DFT results

| Compound | Symmetry | System | observed | Functional | Remark | Result |
|---|---|---|---|---|---|---|
| Σ3 (111)[1-10] symmetric tilt grain boundary in fcc Ir | - | - | - | DFT-PBEsol | the same calculation in r2SCAN missed its lab check; sensitive to the k-points | grain boundary energy 0.211 J/m² |
| the aqueous equilibrium [CeCl(H2O)7]³⁺ + Cl⁻ ⇌ [CeCl2(H2O)6]²⁺ + H2O | - | - | - | LC-ωPBE-D3(BJ)/SMD//B3LYP-D4 with no outer waters | the same calculation in ωB97M-V/SMD missed its lab check; the method's mean absolute error on like measurements is 8.8 log units | log10 of the binding constant at 25 °C 10.8 |
| the gas-phase reaction Mo(CO)5(SMe2) → Mo(CO)5 + Me2S | - | - | - | a collision-limit estimate on r2SCAN-D4//PBE0-D3(BJ) | not checked against measurements | log10 of an upper bound on the high-pressure rate constant in s⁻¹ (200 °C) 3.7; log10 of an upper bound on the high-pressure rate constant in s⁻¹ (300 °C) 6.3; log10 of an upper bound on the high-pressure rate constant in s⁻¹ (400 °C) 8.1 |
| two-atom system of uncharged Ag and Tl in free space | - | lowest electronic state obtained, classical binary collision, repulsive part of the potential only, energy in the centre-of-mass frame | - | scalar-relativistic PBE0 | not checked against measurements | momentum-transfer cross section (at 100 eV) 5.81 Å²; momentum-transfer cross section (at 300 eV) 3.80 Å²; momentum-transfer cross section (at 1000 eV) 2.18 Å²; momentum-transfer cross section (at 3000 eV) 1.22 Å² |
| asymmetric 77° GB in hcp Ru with (9 -5 -4 -3) of one grain parallel to (-3 8 -5 -7) of the other | - | - | - | DFT (r2SCAN) | - | excess volume per area 0.25 Å; shortest Ru-Ru distance 2.28 Å |
| YNiGe2 | #63 | after r2SCAN structural relaxation, unit cell with a < c < b | - | DFT-PBEsol | - | mean Fermi velocity 6.03 ×10⁵ m/s |
| clean (110) facet of Mo | - | reaction SiH2(NEt2)2 → SiH(NEt2)2* + H* (SiH2(NEt2)2 = bis(diethylamino)silane) at a full inhibitor layer of aniline (bound by aniline → C6H6N* + ½ H2; 2.6 per nm²), less one molecule per cell,, supercell area of 1.54 nm² | - | optB88-vdW//r2SCAN+rVV10 | not checked against measurements | transition-state energy (relative to the separated reactants) -2.42 eV; activation barrier (from the adsorbed state) 0.19 eV; reaction energy (from the separated reactants to the adsorbed products) -2.70 eV |
| amorphous InGaZnO4 of low density (5.53 g/cm³) | - | In atom (bonded to 6 O; to 5 O without the defect; 2.68 Å from the defect) at interstitial H (charge +1; as a hydroxyl; nearest metals In at 2.6 Å, In at 2.6 Å, In at 2.7 Å, Ga at 2.8 Å and Ga at 2.8 Å) | - | DFT (r2SCAN) | not checked against measurements; a learned potential made the glass; includes a lasting rearrangement of the glass; without the cell's charged background, about 0.2 eV higher per unit of positive charge; with the core hole its sign may differ | initial-state In 1s binding-energy shift (relative to its element's mean in the defect-free film) 0.05 eV; initial-state In 1s binding-energy shift (relative to the same atom without the defect) 0.02 eV |
| zinc-blende GaP | F-43m | interstitial H, charge 0, spin 1/2, about C3v symmetry | - | hybrid DFT (HSE06) | this charge is never the stable one | net spin on all the Ga atoms 0.47 electrons; net spin on all the H atoms 0.20 electrons; net spin on all the P atoms 0.33 electrons |
| β-Si3N4 | P63/m | Sb on N's site, on the N site with 3 Si neighbours at a mean 1.74 Å, net spin 0 μB at charge +2 and 1 μB at charge +1, in a metastable form at charge +2 | - | hybrid DFT (HSE06) | it has rearranged away from the named sites; one charge is never the lowest (negative U) | mass-weighted displacement ΔQ between the charge states (+2/+1) 2.66 amu^½ Å; largest displacement of an atom between the charge states (+2/+1) 0.20 Å |
| otherwise clean Si(001)-2×1, with one As atom in the nearest like top site that isn't bonded to the site | - | reaction Cl* + H* → HCl(g) (recombinative desorption) at neighbouring atoms of two dimers in one row (Si-Cl and Si-H), 2.36 nm² cell | - | r2SCAN+rVV10 | this method missed its lab check on barriers; a lower path may exist; no saddle was found | activation barrier 2.86 eV |
| perovskite SrTiO3 with 1 Bi for Sr and 1 Na for Sr in 4 formula units | - | lowest arrangement found, stress-free, space group Pm, pseudocubic axes a ≤ b ≤ c | - | r2SCAN+rVV10 | not checked against measurements; omits the quantum motion that keeps real SrTiO3 non-polar; includes local shifts around the defects | mean polar displacement of Ti along a 0.016 Å; mean polar displacement of Ti along b 0.000 Å; mean polar displacement of Ti along c 0.209 Å |
| N(Si)2 dangling-bond defect near the Si(001)/Si2N2O interface | - | 0.9 Å into the amorphous Si2N2O from interface 1, total charge +1, reaction: N-H + H in a bond of the channel → bare N + H2 | - | hybrid DFT (HSE06) | one path at one site in one model; the atom ends bonded to another, not bare; an end point may not be fully relaxed; the path dips below its start; not checked against measurements | reaction energy (final less initial state) 0.55 eV |
| CuZn | #221 | shear displacement by [001] across the (110) plane | - | LDA on r2SCAN geometries | not checked against measurements | unstable stacking fault energy (also relaxed sideways) 440 mJ/m² |
| amorphous In-Ga mixed oxide with a molar In-to-Ga ratio of 3:1 | - | In atom (bonded to 4 O; to 5 O without the defect; 2.48 Å from the defect) at an O vacancy holding one H (charge +1; as H on metal; the missing O was bonded to 2 In and 1 Ga; nearest metals Ga at 1.8 Å, In at 2.6 Å, In at 2.6 Å, Ga at 2.9 Å and In at 3.6 Å) | - | DFT (r2SCAN) | not checked against measurements; a learned potential made the glass; without the cell's charged background, about 0.2 eV higher per unit of positive charge; with the core hole its sign may differ | initial-state In 1s binding-energy shift (relative to its element's mean in the defect-free film) 0.25 eV; initial-state In 1s binding-energy shift (relative to the same atom without the defect) 0.12 eV |
| TaPt2 | #63 | r²SCAN geometry, cell setting with c < b < a | - | DFT (r2SCAN) | - | ballistic conductance per area (across the (111) plane) 0.475 ×10¹⁵ S/m² |
| Ta(NMe2)5 adsorbed on bare Si(100), with buckled dimers (p(2×2)) | - | coverage 0.85 per nm², reacted: split into TaC6H18N3 (on Si) and 2 × C2H6N (on Si), 2 Ta-N bonds opened | - | HSE06-D3//r2SCAN+rVV10 | the same calculation in r2SCAN+rVV10 missed its lab check; other products may be lower | reactive adsorption energy from the gas (negative if exothermic) -4.10 eV |
| porous low-k organosilicate glass (SiCOH) with two methyl groups per three Si atoms (simulated as Si27C18O45H54) | - | reaction Si-O + H2 → Si-H + H-O of one molecule with one Si-O bond, at one Si–O–Si linkage of 136°, 1.62 Å breaking bond selected for a low-energy saddle point, target Si bonded to 3 O and 1 C, leaving O to 2 Si | - | r2SCAN+rVV10 | this method missed its lab check on reaction energies; the glass is a bond-switching model | free energy of reaction (each gas at 1 bar, 25 °C) 1.83 eV; free energy of reaction (each gas at 1 bar, 400 °C) 2.28 eV; free energy of reaction (each gas at 1 bar, 900 °C) 2.88 eV |
| Bi segregated at the Σ5 (210)[001] symmetric tilt grain boundary in fcc Cu | - | solute concentration at the boundary of 1 atom/0.86 nm² | - | RPBE | only its sign in r2SCAN was checked against measurements | Rice-Wang change in the work of separation per solute atom (negative if embrittling) (solute at its most stable site on either fracture surface) -1.53 eV |
| alpha-alumina | - | defect pair of a carbon dopant on an oxygen site and interstitial hydrogen, 0 charge state, S = 1/2, symmetry close to C1 | - | DD-PBE0 on HSE06 geometries | - | net spin on all the Al atoms 0.10 electrons; net spin on all the C atoms 0.66 electrons; net spin on all the H atoms 0.07 electrons; net spin on all the O atoms 0.17 electrons |
| electron-impact cracking of Cd(OH)2 gas to Cd(OH)⁺ + OH + 2e⁻ | - | - | - | B2GP-PLYP-D3(BJ)//ωB97X-D3(BJ) | not checked against measurements | thermochemical threshold energy at 0 K 11.82 eV |
| otherwise H-terminated 4H-SiC(11-20) | - | reaction B(CH3)3(g) → B(CH3)2* + CH3* (dissociative adsorption; B(CH3)2 goes to the C atom and CH3 to the Si atom) at two bonded surface atoms (bare Si and bare C), surface supercell of 1.07 nm² | - | HSE06-D3(BJ)//r2SCAN+rVV10 | r2SCAN+rVV10 missed its lab check on barriers | activation barrier (from the adsorbed state) 0.22 eV; transition-state energy (relative to the separated reactants) -0.34 eV; reverse barrier 1.92 eV; overall barrier (largest rise from any state to a later one) 0.22 eV |
| dissociative (e,2e) reaction of gas-phase AgS leading to S⁺ and atomic Ag | - | - | - | B2GP-PLYP-D3(BJ)//ωB97X-D3(BJ) | not checked against measurements | thermochemical threshold energy at 0 K 12.48 eV |
| Al0.67Sc0.33N:B (16.7 cat%), layered hexagonal structure with the layers fixed flat | - | epitaxially strained to the (0001) plane of the wurtzite phase at -3% biaxial strain, single Al24Sc16B8N48 SQS | - | DFT-PBEsol | not checked against measurements | energy relative to the wurtzite film 239.9 meV per formula unit |
| a-In–Ga–Zn–O with cation ratio In:Ga:Zn = 2:3:1 | - | O atom (bonded to 2 In and 2 Ga; 3.25 Å from the defect) at an O vacancy (charge +2; the missing O was bonded to 1 In, 1 Ga and 1 Zn; nearest metals In at 2.8 Å, Zn at 2.9 Å, Ga at 3.1 Å, In at 3.3 Å and Ga at 3.5 Å) | - | DFT (r2SCAN) | such values missed their lab check; a learned potential made the glass; includes a lasting rearrangement of the glass | quadrupole coupling C_Q of ¹⁷O -3.99 MHz; field-gradient asymmetry η 0.46 |
| bare (001) surface of C54-TiSi2 | - | C atom (in C8H24N4Ta; bonded to 3 H and N, and to Ti of the surface) of reacted Ta(NMe2)5 (split into C8H24N4Ta (on Si and Ti) and C2H6N (on Ti)), θ = 0.64 nm⁻² | - | r2SCAN ΔSCF on r2SCAN+rVV10 geometries | its lab check passed, but had no case like this; the thin slab distorts; the surface is metastable, as it has a lower form; other products may be lower | core-level C 1s binding energy (from the Fermi level, calibrated to one measured line) 285.96 eV |
| gas-phase dissociative electron attachment e⁻ + CuCl(C2Me2) → CuCl⁻ + MeC≡CMe | - | C2Me2: 2-butyne | - | B2GP-PLYP-D3(BJ)//ωB97X-D3(BJ) | not checked against measurements | thermochemical threshold energy at 0 K 0.56 eV |
| titanium nitride | #225 | (375) slab, unreconstructed, vicinal to N-ended (111), lowest-energy edge termination in PBEsol at midway chemical potentials, whose least coordinated atom is N with 3 neighbours, with 1 fewer N atom per period than the crystal and its terraces would have | TiN (Fm-3m): work function 3.74 eV (approximate value) | r2SCAN+rVV10 on rescaled PBEsol geometries | not checked against measurements | work function 4.78 eV |
| alpha-quartz silica | - | defect pair of a nitrogen dopant on an oxygen site and interstitial hydrogen, charge -1, spin 1/2, about C1 symmetry, nucleus: O with 2 Si at 1.60 to 1.62 Å, 3.63 Å from the atom with the most spin | - | hybrid DFT (HSE06) | this charge is never the stable one | principal ¹⁷O hyperfine value (smallest in size) -12.1 MHz; principal ¹⁷O hyperfine value (middle in size) -12.2 MHz; principal ¹⁷O hyperfine value (largest in size) -13.4 MHz; core-polarization part of the isotropic ¹⁷O hyperfine coupling -0.01 MHz |
| two-atom system of uncharged Cu and Os in free space | - | lowest state found, head-on (180° c.m. scattering), c.m. energies | - | scalar-relativistic r2SCAN | not checked against measurements | distance of closest approach (at 300 eV) 0.866 Å; distance of closest approach (at 1000 eV) 0.653 Å; distance of closest approach (at 3000 eV) 0.480 Å |
| the gas-phase abstraction Al(CH3CH(CH3)O)(CH3)2 + CH3 → Al(CH3CH(CH2)O)(CH3)2 + CH4 | - | - | - | transition-state theory with Eckart tunneling on PW6B95-D3(BJ)//ωB97X-D3(BJ) | - | log10 of the rate constant in cm³ molecule⁻¹ s⁻¹ (100 °C, high-pressure limit) -19.1; log10 of the rate constant in cm³ molecule⁻¹ s⁻¹ (200 °C, high-pressure limit) -18.1; log10 of the rate constant in cm³ molecule⁻¹ s⁻¹ (300 °C, high-pressure limit) -17.4; log10 of the rate constant in cm³ molecule⁻¹ s⁻¹ (400 °C, high-pressure limit) -16.8 |
| the product complex of the gas-phase reaction Hf(N(CH3)2)3Cp + Si(OH)(NH2)3 → Hf(OSi(NH2)3)(N(CH3)2)3 + CpH | - | singlet; second reactant: a molecular model of a silanol on nitride; surface modeled: silicon nitride | - | ωB97X-D3(BJ) | - | H-C distance (bond that the reaction forms) 1.11 Å; H-C Mayer bond order (bond that the reaction forms) 0.90 |